Crystal, Symmetry, Functional, Remark, ω_max(Γ) [cm-1]
K3Ag3P2, R-3m, MACE-MPA-0 (machine-learned potential), without LO-TO splitting, 297